Calculated properties

NbZrBSi (R3m, rhombohedral), (11$\bar{2}$0) surface, 5.1 Å thick by WC -> average DOS within approximately ±0.2 eV of the Fermi level 0.673 states/eV per atom
Ni$_2$YB$_2$C (I4/mmm, tetragonal), (100) surface, 5.3 Å thick by GGA-PBE -> average DOS within approximately ±0.2 eV of the Fermi level 0.549 states/eV per atom
TiSi, slab model of the (010) surface, approximately 9 Å thick by LDA -> average DOS within approximately ±0.2 eV of the Fermi level 0.562 states/eV per atom
VO$_2$, slab model of the (001) surface, t ≈ 7 Å, outermost V atoms replaced with Mn by GGA-PBE -> average DOS within approximately ±0.2 eV of the Fermi level 0.204 states/eV per atom, spin polarisation near the Fermi level 97.85 %, max. atomic spin moment m$_s$ 3.146 μ_B
CuTi (P$\bar{6}$m2, hexagonal), (11$\bar{2}$0) surface, 8.1 Å thick by BLYP -> average DOS within approximately ±0.2 eV of the Fermi level 1.214 states/eV per atom
Al$_4$CuPt (R$\bar{3}$m, rhombohedral), (11$\bar{2}$0) surface, 8.2 Å thick by r²SCAN -> average DOS within approximately ±0.2 eV of the Fermi level 0.387 states/eV per atom
ZrHfN$_2$ (P4/mmm, tetragonal) by LDA -> average DOS within approximately ±0.2 eV of the Fermi level 0.302 states/eV per atom, average electron speed at the Fermi level 10.46 10⁵ m/s
PTaC$_2$ (R3m, rhombohedral) by GGA-PBE -> average DOS within approximately ±0.2 eV of the Fermi level 0.733 states/eV per atom, average electron speed at the Fermi level 2.550 10⁵ m/s
PbGe (R$\bar{3}$m, rhombohedral), (11$\bar{2}$0) surface, 6.9 Å thick by LDA (remark: doubtful) -> average DOS within approximately ±0.2 eV of the Fermi level 0.382 states/eV per atom
Al$_5$Cu$_4$Ag (Cm, monoclinic), (010) surface, 8.2 Å thick by GGA-PBEsol -> average DOS within approximately ±0.2 eV of the Fermi level 0.342 states/eV per atom
AlZr$_2$N (P6$_3$/mmc, hexagonal), (10$\bar{1}$0) surface, 5.6 Å thick by GGA-PBEsol -> average DOS within approximately ±0.2 eV of the Fermi level 0.756 states/eV per atom
NaCl-type ScP, (110) surface, 7.4 Å thick by GGA-PBEsol -> average DOS within approximately ±0.2 eV of the Fermi level 0.225 states/eV per atom
RhRu$_2$ (C2/m, monoclinic) by r²SCAN -> average DOS within approximately ±0.2 eV of the Fermi level 0.938 states/eV per atom
Fe2B (I4/mcm), (101) surface, 6.4 Å film by GGA-PBE -> average DOS within approximately ±0.2 eV of the Fermi level 0.712 states/eV per atom, spin polarisation near the Fermi level -28.84 %, max. atomic spin moment m$_s$ 2.735 μ_B
Si$_3$C$_2$Ge (I$\bar{4}$m2, tetragonal), (100) surface, 6.6 Å thick by GGA-PBE -> average DOS within approximately ±0.2 eV of the Fermi level 0.202 states/eV per atom
AlTi (P$\bar{3}$m1, trigonal) by GGA-PBE -> average DOS within approximately ±0.2 eV of the Fermi level 0.768 states/eV per atom, average electron speed at the Fermi level 3.677 10⁵ m/s
WHfN$_2$ (P$\bar{6}$m2, hexagonal), (11$\bar{2}$0) surface, 7.3 Å thick by vdW-DF-cx -> average DOS within approximately ±0.2 eV of the Fermi level 0.555 states/eV per atom
HfSiC2, (11-20) film, about 10 Å thick (on the ordered crystal's own axes), with Ta for the outermost Hf by r²SCAN -> average DOS within approximately ±0.2 eV of the Fermi level 0.194 states/eV per atom
GeO$_2$, slab model of the (001) surface, t ≈ 9 Å, outermost O atoms replaced with Se by rev-vdW-DF2 -> average DOS within approximately ±0.2 eV of the Fermi level 0.362 states/eV per atom
rutile MoO$_2$ by r²SCAN -> average DOS within approximately ±0.2 eV of the Fermi level 0.323 states/eV per atom
PbTaSe$_2$ (P$\bar{6}$m2, hexagonal), (11$\bar{2}$0) surface, 5.2 Å thick by r²SCAN (remark: doubtful) -> average DOS within approximately ±0.2 eV of the Fermi level 0.553 states/eV per atom
InAg (C2/m, monoclinic), (100) surface, 11.9 Å thick by optB88-vdW -> average DOS within approximately ±0.2 eV of the Fermi level 0.332 states/eV per atom
Ag, slab model of the (0001) surface, approximately 10 Å thick by GGA-PBE -> average DOS within approximately ±0.2 eV of the Fermi level 0.296 states/eV per atom
SrAg2Hg (Cmcm), (001) surface, 7.5 Å film by RPBE -> average DOS within approximately ±0.2 eV of the Fermi level 0.530 states/eV per atom
Co2ZrSi2 (I4/mmm), (100) surface, 7.4 Å film by r²SCAN -> average DOS within approximately ±0.2 eV of the Fermi level 0.896 states/eV per atom
In$_5$Mg, slab model of the (10$\bar{1}$0) surface, ~10 Å thick ({11-20} of the parent hexagonal lattice) by GGA-PBE -> average DOS within approximately ±0.2 eV of the Fermi level 0.486 states/eV per atom
NiPdGeSi (Pmn2$_1$, orthorhombic) by AM05 -> average DOS within approximately ±0.2 eV of the Fermi level 0.275 states/eV per atom
Ta$_2$HfV$_2$C$_5$ (Immm, orthorhombic), (010) surface, 8.8 Å thick by GGA-PBE -> average DOS within approximately ±0.2 eV of the Fermi level 0.366 states/eV per atom
IrO2 (Pa-3), (110) surface, 5.2 Å film by vdW-DF2 (remark: doubtful: the cells may differ in a second way, such as a distortion that only some of them made, so their differences needn't come from the stated change) -> average DOS within approximately ±0.2 eV of the Fermi level 0.384 states/eV per atom
FeMnV$_2$ (P4/mmm, tetragonal), (110) surface, 4.0 Å thick by BLYP (remark: doubtful) -> average DOS within approximately ±0.2 eV of the Fermi level 0.964 states/eV per atom, spin polarisation near the Fermi level -8.43 %, max. atomic spin moment m$_s$ 1.065 μ_B
Ni$_2$YSi$_2$ (I4/mmm, tetragonal), (100) surface, 7.9 Å thick by r²SCAN -> average DOS within approximately ±0.2 eV of the Fermi level 0.628 states/eV per atom
Cu$_2$Sb (P4/nmm, tetragonal) by PBEsol+D3(BJ) -> average DOS within approximately ±0.2 eV of the Fermi level 0.318 states/eV per atom